Simulation summary

Q: What does LDA give for an atomically thin sheet of TiSnPtS6 (R3) (3-layer slab)?
A: The orientationally averaged effective hole mass (harmonic average) is 3.107 m0.

Q: What does rev-vdW-DF2 give for WHfTeS3 (Cm) (remark: doubtful: it includes the strain energy of another functional's geometry)?
A: The formation energy referenced to the Cm phases of WHfTe4 and WHfS4 is 16.13 meV atom⁻¹.

Q: What does LDA give for a (110) slab of Sc3RuAg2 (thickness ≈ 9 Å, indices referred to the ordered cell)?
A: The electron work function is 3.48 eV.

Task: estimate the PBEsol result for a substitutional zinc impurity at the magnesium site in AlB2-type magnesium diboride (substitution level 1/24).
Answer: energy of substitution 1.22 eV

Q: What does LDA give for Ge substituting for Si in NpPd2Si2 (I4/mmm) (1 in 10) (remark: not the ground state)?
A: The density of states within about 0.4 eV of the Fermi energy is 1.770 states/eV per atom, the spin polarization P close to the Fermi level is 63.13 %, the total spin magnetic moment of the cell is 18.53 μ_B and the maximum local spin moment is 3.414 μ_B.

Task: estimate the r²SCAN result for the neutral aluminum vacancy (site 3 of 6) in GaAl6P6As (R3m) (42 atoms per supercell, pure elements as reference).
Answer: E_form 5.41 eV

Task: estimate the SCAN+rVV10 result for YbAuSb (P63mc).
Answer: density of states within about 0.2 eV of the Fermi energy 0.064 states/eV per atom

Q: What does PBEsol give for MnFe6Al5 (Cmmm)?
A: The E_form is -0.30 eV per atom.

Q: What does B3PW91 give for Sn3TeO4Br2 (Amm2)?
A: The theoretical bandgap is 2.37 eV.

Task: estimate the WC result for Ba substituting for K (10-fold site) in K3PdH5 (P4/mbm) (1 in 12) (remark: doubtful: it includes the strain energy of another functional's geometry).
Answer: energy of substitution -0.27 eV

Task: estimate the HSE06 result for a neutral Ta-on-W antisite (site 2 of 2) in TaW4N5 (P-6m2) (40-atom cell, from the pure elements) (remark: doubtful: it includes the strain energy of another functional's geometry).
Answer: E_form -2.66 eV

Task: estimate the PBEsol result for Na4AgI5 (R-3m).
Answer: Debye temperature from elastic constants 153.8 K

Task: estimate the LDA result for the (110) surface of FeRhCoGa (F-43m) (d_slab = 8.2 Å).
Answer: electron work function 4.89 eV

Task: estimate the r²SCAN result for a substitutional chlorine impurity at the carbon site in Ti3CN2 (P21/m) (substitution level 1/4).
Answer: energy of substitution 2.08 eV

Q: What does PBEsol give for the neutral rubidium self-interstitial in RbSnCl2I (P-1) (30-atom supercell)?
A: The total spin magnetic moment of the cell is 1 μ_B and the maximum local spin moment is 0.138 μ_B.

Task: estimate the r²SCAN result for the (11-20) surface of Ta2NbVN4 (P-6m2) (d_slab = 7.2 Å) (remark: doubtful).
Answer: average nearest-neighbor distance 2.089 Å, z_max − z_min of the slab's atomic positions 5.771 Å and minimum atomic pair distance r_min 1.954 Å